| Crystal | Symmetry | Case | Theory | Remark | Energy of formation [eV/atom] | expt. |
|---|---|---|---|---|---|---|
| monoclinic Y2ScInN4 | C2/m | - | r2SCAN+D3(BJ)-ATM | - | -1.5 | - |
| monoclinic Al5GaN6 | C2/m | - | r2SCAN meta-GGA | doubtful: it includes the strain energy of another functional's geometry | -1.3 | - |
| tetragonal Sr2CdSi2O7 | P-421m | - | r2SCAN meta-GGA | - | -3.0 | - |
| cubic Zn4TeSe3 | P-43m | - | DFT-LDA | doubtful: it includes the strain energy of another functional's geometry | -0.6 | - |
| trigonal ZrSeTe | P3m1 | - | r2SCAN+rVV10 | - | -1.3 | - |
| Li3N | P6/mmm | - | DFT (PBEsol) | - | -0.4 | formation enthalpy -164.56 kJ/mol, or -0.42639 eV/atom (298 K) |
| orthorhombic Pb3BaHF7 | Amm2 | - | DFT (PBEsol) | - | -2.3 | - |
| hexagonal rubidium graphite | P6/mmm | - | MACE-MPA-0 (machine-learned potential) | - | -0.2 | RbC8 (Fddd): formation enthalpy -11.6 kcal/mol (298 K) |
| antifluorite K2PtCl6 | Fm-3m | - | PET-OMat-S (machine-learned potential) | - | -1.4 | formation enthalpy -299.5 kcal/mol (298 K) |
| monoclinic SnSi3O8 | P2/m | - | PW91 | doubtful: it includes the strain energy of another functional's geometry | -2.3 | - |
| tetragonal AgCuAl | I4mm | - | PBE+D3(BJ) | doubtful: it includes the strain energy of another functional's geometry | -0.1 | - |
| trigonal TiSSe | P3m1 | nanosheet, 1 layer | PET-OMAD-S (machine-learned potential) | doubtful: it includes the strain energy of another functional's geometry | -1.2 | - |
| Ta2WCN2 | Amm2 | - | MACE-MPA-0 (machine-learned potential) | - | -0.6 | - |
| vacancy-ordered double perovskite rubidium hexaiodoplatinate | - | - | SevenNet-0+D3(BJ) (machine-learned potential) | - | -1.1 | - |
| Li3Al2 | R-3m | - | DFT (PBEsol) | - | -0.2 | - |
| monoclinic Co3Ni2Si10 | C2/m | - | DFT-LDA | doubtful: it includes the strain energy of another functional's geometry | -0.6 | - |
| orthorhombic ScInN2 | Pmmn | - | DFT (PBE) | doubtful: it includes the strain energy of another functional's geometry | -0.8 | - |
| orthorhombic InAlPAs | Pmn21 | - | DFT (PBE) | - | -0.4 | - |
| In5As3Sb2 | Cm | - | r2SCAN meta-GGA | doubtful: it includes the strain energy of another functional's geometry | -0.3 | - |
| hexagonal SnSiC2 | P63mc | - | rSCAN | doubtful: it includes the strain energy of another functional's geometry | 0.4 | - |
| monoclinic Zr2TiPtSi4 | Pm | - | PET-OMat-S (machine-learned potential) | - | -0.7 | - |
| V2N | I41/amd | - | PET-MAD-S 1.6 (machine-learned potential) | - | -1.0 | V2N (P-31m): formation enthalpy -264.5 kJ/mol (298 K) |
| trigonal Al2SeS | P3m1 | nanosheet, 1 layer | PBE+D3(BJ) | - | -0.7 | - |
| TiSn3S4Te4 | R3m | - | PET-OMat-S (machine-learned potential) | - | -0.4 | - |